Simulation summary

NbVC(010) surface (C2/m), 7.5 Å film by r²SCAN -> surface energy per unit area 3.09 J/m^2
CaSn2Se3(010) surface (C2/m), 6.3 Å film by PBEsol+SOC (remark: doubtful: it includes the strain energy of another functional's geometry) -> surface energy per unit area 0.65 J/m^2
La2Pt2Au(101) surface (P4/mbm), 12.1 Å film by GGA-PBEsol -> surface energy per unit area 1.16 J/m^2
Mg4LaIr2(100) surface (P42/mnm), 12.6 Å film by vdW-DF-C09 (remark: doubtful: it includes the strain energy of another functional's geometry) -> surface energy per unit area 1.65 J/m^2
Rh3Ni(111) surface (Pm-3m), 8.6 Å film by DFT-LDA (remark: doubtful: it includes the strain energy of another functional's geometry) -> surface energy per unit area 2.61 J/m^2
Co3Ag (P-6m2), (11-20) surface, 6.4 Å film by MACE-MPA-0 (machine-learned potential) -> surface energy per unit area 1.56 J/m^2
CsCl-type YbIr(110) surface, 13.9 Å film by r²SCAN -> surface energy per unit area 1.52 J/m^2
La3CoAl3Si2(10-10) surface (P-62m), 18.4 Å film by r²SCAN -> surface energy per unit area 1.04 J/m^2
Nb5V(010) surface (C2/m), 20.4 Å film by HSE (remark: doubtful: it includes the strain energy of another functional's geometry) -> surface energy per unit area 2.12 J/m^2
ScPd4Au5 (P-1), (001) surface, 12.1 Å film by GGA-PBEsol -> surface energy per unit area 1.51 J/m^2
SrMgLaIn(110) surface (P4mm), 5.6 Å film by r2SCAN+SOC (remark: doubtful: it includes the strain energy of another functional's geometry) -> surface energy per unit area 0.69 J/m^2
ScAlTa2O8(100) surface (Cmmm), 9.7 Å film by MACE-MPA-0 (machine-learned potential) -> surface energy per unit area 1.74 J/m^2
Zr4RuRh(101) surface (P4/mmm), 9.4 Å film by PET-OMAD-S (machine-learned potential) -> surface energy per unit area 1.98 J/m^2
MgPb2SSe2 (Imm2), (100) surface, 4.1 Å film by PET-MAD-S 1.6 (machine-learned potential) -> surface energy per unit area 0.29 J/m^2
Nb6VPt (I4/mmm), (100) surface, 9.1 Å film by GGA-PBEsol -> surface energy per unit area 2.39 J/m^2
LaCo2AsN(100) surface (Cmcm), 7.5 Å film by r2SCAN+rVV10 -> surface energy per unit area 1.78 J/m^2
YFeF6(100) surface (C2/m), 13.1 Å film by GGA-PBEsol -> surface energy per unit area 0.87 J/m^2
AgCuAl2S4 (I-42m), (100) surface, 10.6 Å film by r2SCAN+D3(BJ)-ATM -> surface energy per unit area 1.38 J/m^2
GaSn2Sb(110) surface (I-42d), 9.0 Å film by MS-B86bl (remark: doubtful: it includes the strain energy of another functional's geometry) -> surface energy per unit area 0.52 J/m^2
LaRh2Si2N(100) surface (I4/mmm), 6.0 Å film by HSE12s (remark: doubtful: it includes the strain energy of another functional's geometry) -> surface energy per unit area 1.94 J/m^2
Sc3PdNi2(110) surface (P4/mmm), 6.7 Å film by GGA-PBEsol -> surface energy per unit area 1.45 J/m^2
TbZn3(001) surface (Pnma), 4.9 Å film by SevenNet-l3i5 (machine-learned potential) -> surface energy per unit area 0.66 J/m^2
Au3Cu(11-20) surface (R-3m), 8.5 Å film by GGA-PBEsol -> surface energy per unit area 1.33 J/m^2
TiV2WN2 (Imm2), (010) surface, 4.2 Å film by GGA-PBEsol -> surface energy per unit area 2.17 J/m^2
ZrGa2Al(100) surface (I-4m2), 7.7 Å film by MS-B86bl (remark: doubtful: it includes the strain energy of another functional's geometry) -> surface energy per unit area 1.65 J/m^2
VO2 (Cmcm), (010) surface, 10.4 Å film by SevenNet-0 (machine-learned potential) -> surface energy per unit area 1.89 J/m^2
Rb2AgBiCl6 (rubidium silver bismuth chloride) (I4/m), (100)-oriented surface, 3.7 Å film by r²SCAN -> surface energy per unit area 0.28 J/m^2
TiTa2C2 (C2/c), (110) surface, 17.7 Å film by PET-OMAD-S (machine-learned potential) -> surface energy per unit area 3.71 J/m^2
TaMoNiAl (F-43m), (110) surface, 10.8 Å film by HSE (remark: doubtful: it includes the strain energy of another functional's geometry) -> surface energy per unit area 2.47 J/m^2
La3RuTe(010) surface (C2/m), 4.3 Å film by GGA-PBEsol -> surface energy per unit area 0.78 J/m^2
Sr4SnP(101) surface (P4/mmm), 13.1 Å film by r²SCAN -> surface energy per unit area 0.45 J/m^2
Au6Ag2In(001) surface (C2/m), 8.2 Å film by HISS (remark: doubtful: it includes the strain energy of another functional's geometry) -> surface energy per unit area 1.16 J/m^2